Simulation summary

## NbGa5Se9 (niobium gallium selenide) (space group P1), dopants far apart
DFT (PBEsol) results
total spin moment per cell: 4 Bohr magnetons
largest local magnetic moment (spin contribution): 1.066 Bohr magnetons
E_int of the pair (< 0 for attraction): -0.023 eV

## calcium monoaluminate (space group P21/m), oxygen-site hydrogen (H_O) (site 3 of 4), 1 in every 16 substituted
r2SCAN+rVV10 results
total spin moment per cell: 1 Bohr magnetons
largest local magnetic moment (spin contribution): 0.094 Bohr magnetons

## CaMn2I6 (calcium manganese iodide) (space group P-31m), iodine-site tellurium (Te_I), 1 in every 18 substituted
r2SCAN meta-GGA results
total spin moment per cell: 29 Bohr magnetons
largest local magnetic moment (spin contribution): 4.641 Bohr magnetons

## cubic double perovskite Ba2O6ReZn, barium-site lead (Pb_Ba), 1 in every 8 substituted
r2SCAN meta-GGA results
total spin moment per cell: 4 Bohr magnetons
largest local magnetic moment (spin contribution): 0.553 Bohr magnetons

## RbLiCrO4 (rubidium lithium chromium oxide) (space group P31c), oxygen-site fluorine (F_O) (5-fold site), with 4.17% fluorine
r2SCAN meta-GGA results
total spin moment per cell: 1 Bohr magnetons
largest local magnetic moment (spin contribution): 0.831 Bohr magnetons

## trirhenium nonaiodide (space group P21/m), rhenium-site tungsten (W_Re) (7-fold site), 1 in every 6 substituted
r2SCAN+rVV10 results
total spin moment per cell: 1 Bohr magnetons
largest local magnetic moment (spin contribution): 0.459 Bohr magnetons

## Zr2TiGeO8 (space group C222), Nb substituting for Ti, 1 in 4
r2SCAN+D3(BJ) results
total spin moment per cell: 1 Bohr magnetons
largest local magnetic moment (spin contribution): 0.300 Bohr magnetons

## MgB4 (space group Pnma), Ru substituting for Mg, 1 in 8
TASK results
remark: doubtful: the moment doesn't fit the electron count, so bands are partly filled on this k-mesh
total spin moment per cell: 0.905 Bohr magnetons
largest local magnetic moment (spin contribution): 0.814 Bohr magnetons